First-principles data

C on O's site with added H near the interface of amorphous SiO2 on β-Ga2O3(-201), 3.2 Å into the β-Ga2O3 from interface 1
functional: TASK
remark: one site in one model; shallow levels aren't counted; the passivant doesn't stay bonded at the defect; includes a wider rearrangement of the stack; its depth differs with its charge
stable charge with the Fermi level at the VBM of β-Ga2O3: 7 e
stable charge with the Fermi level at the CBM of β-Ga2O3: -1 e